According to r2SCAN, La2Rh4ZnSn3 in P-4m2 has a C11 of 138 GPa, a C12 of 100 GPa, a C13 of 111 GPa, a C33 of 144 GPa, a C44 of 23.5 GPa and a C66 of 27.2 GPa. According to r2SCAN, La₂Ni₃AlSi₄ in P-4m2, #115 has an average volume per atom of 16.7 Å³ per atom. At the r2SCAN level, HfTaNb3 in Cmcm shows a minimum Ta–Nb interatomic distance of 2.83 Å, a shortest Nb–Nb distance of 2.87 Å and a minimum Hf–Nb interatomic distance of 2.90 Å. At the r2SCAN+U level, CuMgP₂O₇ in P2₁/c, #14 shows an average volume per atom of 10.8 Å³ per atom.